DFT results

Ge(111) with a single hydrogen atom chemisorbed on each first-layer germanium atom, etch step (*Ge)GeHCl2 → *GeCl + GeHCl(g) (GeHCl leaving), A_cell = 1.25 nm² / r2SCAN+rVV10 (remark: the saddle may be that of another motion) / zero point correction to the reaction barrier: -0.06 eV
α-cristobalite SiO2(101) with 4.9 single silanols per nm², reaction O-BCl2* + H2O2 → O-BCl(OOH)* + HCl (co-reactant's ligand exchange; following O-H* + BCl3 → O-BCl2* + HCl; the grafted B is bonded to one O of the surface), 1.63 nm² cell / r2SCAN+rVV10 / zero-point energy correction to the activation barrier from the adsorbed state: -0.10 eV / ZPE correction to the TS energy (relative to separated reactants): 0.00 eV / vibrational zero-point contribution to the adsorption energy ΔE_ads in the pre-reaction complex: 0.10 eV / vibrational zero-point energy of the separated products relative to the separated reactants: -0.04 eV